amorphous InGaZnO4 of low density (4.75 g/cm³), Zn atom (neighbours O at 1.91, 1.97 and 1.99 Å; nearest metal In at 3.00 Å; 1.96 Å from the defect) at an O vacancy holding one H (charge 0; as H on metal; the missing O was bonded to 1 In, 1 Ga and 1 Zn; nearest metals In at 1.8 Å, Zn at 2.0 Å, Ga at 2.3 Å, In at 3.7 Å and Zn at 4.1 Å) by LAK on r2SCAN geometries (remark: a learned potential made the glass; this form is never the stable one in HSE06) => net s spin on the atom (in its PAW sphere) 0.017 electrons, net p spin on the atom (in its PAW sphere) 0.025 electrons, net d spin on the atom (in its PAW sphere) 0.010 electrons